Simulation summary

formula; symmetry; system; theory; result
La2Ag2Al; Immm; on the lattice of Ca2Ag2Al; DFT-PBEsol; "avg. NN distance rNN 2.849 Å; ⟨d⟩ from the La site to its 15 NNs 3.432 Å"
MgZn5Se6; P3m1; cell parameters taken from MgZn5S6; DFT-r2SCAN; "avg. NN distance rNN 2.344 Å; ⟨d⟩ from the Se site to its 4 NNs 2.354 Å"
ScZr2MgN; P4/mmm; cell parameters taken from ScZr2ZnN; DFT-r2SCAN; "avg. NN distance rNN 2.381 Å; ⟨d⟩ from the Mg site to its 12 NNs 3.119 Å"
CoCu3; R-3m; cell parameters taken from CoPt3; DFT-r2SCAN; "avg. NN distance rNN 2.726 Å; ⟨d⟩ from the Cu site to its 12 NNs 2.735 Å"
1T-SnSe2; -; +3% equibiaxial strain in (0001), other strain components zero; r2SCAN+D3(BJ); "avg. NN distance rNN 2.748 Å; shortest Se–neighbor distance in the first coordination shell 2.748 Å; maximum distance from Se to its first-shell neighbors 2.748 Å"
open-framework Si (Si24); -; ε = +1.6% along [010], all other strain components zero; DFT-HSE06; "avg. NN distance rNN 2.361 Å; shortest Si–neighbor distance in the first coordination shell 2.360 Å; maximum distance from Si to its first-shell neighbors 2.397 Å"
YGaH6; R-3m; cell parameters taken from YRhH6; DFT-r2SCAN; "avg. NN distance rNN 1.783 Å; ⟨d⟩ from the Ga site to its 6 NNs 1.693 Å"
Fr2LuAgBr6; Fm-3m; ε = +1.5% along [110], all other strain components zero; DFT-r2SCAN; "avg. NN distance rNN 3.004 Å; shortest Ag–neighbor distance in the first coordination shell 2.863 Å; maximum distance from Ag to its first-shell neighbors 2.902 Å"
Mg2Cd5STe6; R3m; +2.4% biaxial strain in the (0001) plane, other dimensions held; DFT-HSE06; "avg. NN distance rNN 2.788 Å; shortest S–neighbor distance in the first coordination shell 2.452 Å; maximum distance from S to its first-shell neighbors 2.766 Å"
Al2Se5; I4/m; +1% equibiaxial strain in (001), other strain components zero; DFT-r2SCAN; "avg. NN distance rNN 2.455 Å; shortest Al–neighbor distance in the first coordination shell 2.418 Å; maximum distance from Al to its first-shell neighbors 2.418 Å"
SrCaZn2Cl8; I-4; under +1.8% shear between [001] and [110]; DFT-r2SCAN; "avg. NN distance rNN 2.388 Å; shortest Ca–neighbor distance in the first coordination shell 2.849 Å; maximum distance from Ca to its first-shell neighbors 3.023 Å"
TiAuAg2; I4/mmm; cell parameters taken from ScAuAg2; DFT-PBEsol; "avg. NN distance rNN 2.881 Å; ⟨d⟩ from the Ti site to its 12 NNs 2.908 Å"
V5Si; R-3m; on the lattice of Ti5Si; DFT-PBEsol; "avg. NN distance rNN 2.658 Å; average distance from the V site to its first coordination shell 2.840 Å"
Sr2GaTaO6; C2/m; cell parameters taken from Sr2InTaO6; DFT-PBEsol; "avg. NN distance rNN 2.151 Å; ⟨d⟩ from the Ga site to its 6 NNs 2.059 Å"
Y2S3; R-3; cell parameters taken from Sc2S3; DFT-r2SCAN; "avg. NN distance rNN 2.564 Å; ⟨d⟩ from the Y site to its 6 NNs 2.627 Å"
TaPd2P2; P-3m1; cell parameters taken from ZrPd2P2; DFT-r2SCAN; "avg. NN distance rNN 2.424 Å; ⟨d⟩ from the Ta site to its 6 NNs 2.675 Å"
BaSrCdMoO6; F-43m; cell parameters taken from BaSrZnMoO6; DFT-r2SCAN; "avg. NN distance rNN 2.094 Å; ⟨d⟩ from the Cd site to its 6 NNs 2.137 Å"
GaAlNAs; Pmn2_1; cell parameters taken from GaAlNP; DFT-PBEsol; "avg. NN distance rNN 2.012 Å; ⟨d⟩ from the As site to its 4 NNs 2.359 Å"
Al2BN2P; Imm2; cell parameters taken from Ga2BN2P; DFT-r2SCAN; "avg. NN distance rNN 1.806 Å; ⟨d⟩ from the Al site to its 3 NNs 1.954 Å"
Fe2Al3; P-3m1; on the lattice of Fe2Ga3; DFT-r2SCAN; "avg. NN distance rNN 2.404 Å; average distance from the Al site to its first coordination shell 2.692 Å"
Y3Ru2Pt; P4/mmm; on the lattice of Y3Ru2Ni; DFT-r2SCAN; "avg. NN distance rNN 2.913 Å; ⟨d⟩ from the Pt site to its 14 NNs 3.140 Å"
SbSeO; I4/mmm; cell parameters taken from SbSO; DFT-r2SCAN; "avg. NN distance rNN 2.270 Å; average distance from the Se site to its first coordination shell 2.285 Å"
MoB; I41/amd; +0.75% shear strain between [110] and [001]; DFT-r2SCAN; "avg. NN distance rNN 2.085 Å; shortest B–neighbor distance in the first coordination shell 1.862 Å; maximum distance from B to its first-shell neighbors 1.874 Å"
double perovskite LiLa2NbO6; -; under +1.5% shear between [001] and [010]; DFT-HSE06; "avg. NN distance rNN 2.076 Å; shortest Li–neighbor distance in the first coordination shell 2.150 Å; maximum distance from Li to its first-shell neighbors 2.224 Å"
YPd2As2; P-3m1; cell parameters taken from YCu2As2; DFT-r2SCAN; "avg. NN distance rNN 2.540 Å; ⟨d⟩ from the Pd site to its 4 NNs 2.469 Å"
ordered Mg0.25Cd0.75Te; P3m1; ε = +2% along [1-100], all other strain components zero; DFT-HSE06; "avg. NN distance rNN 2.843 Å; shortest Cd–neighbor distance in the first coordination shell 2.854 Å; maximum distance from Cd to its first-shell neighbors 2.865 Å"
CoNiAgIr; Pmm2; ε = +1% along [010], all other strain components zero; DFT-r2SCAN; "avg. NN distance rNN 2.553 Å; shortest Ni–neighbor distance in the first coordination shell 2.467 Å; maximum distance from Ni to its first-shell neighbors 3.051 Å"
Ga3Al2N4P; Cm; +2% equibiaxial strain in (010), other strain components zero; DFT-r2SCAN; "avg. NN distance rNN 1.993 Å; shortest P–neighbor distance in the first coordination shell 2.257 Å; maximum distance from P to its first-shell neighbors 2.310 Å"
Ba2Lu2O5; P4/mmm; +3% equibiaxial strain in (001), other strain components zero; DFT-r2SCAN; "avg. NN distance rNN 2.345 Å; shortest Ba–neighbor distance in the first coordination shell 2.857 Å; maximum distance from Ba to its first-shell neighbors 3.242 Å"
Cu2TeBr6; R-3; +2.4% uniaxial strain along [1-100]; HSE06+D3; "avg. NN distance rNN 2.416 Å; shortest Te–neighbor distance in the first coordination shell 2.719 Å; maximum distance from Te to its first-shell neighbors 2.733 Å"
HfMo3C4; Cmmm; on the lattice of HfTa3C4; DFT-r2SCAN; "avg. NN distance rNN 2.232 Å; ⟨d⟩ from the Mo site to its 6 NNs 2.240 Å"
Be4S3O; P-43m; cell parameters taken from Be4Se3O; DFT-r2SCAN; "avg. NN distance rNN 1.983 Å; ⟨d⟩ from the S site to its 4 NNs 2.180 Å"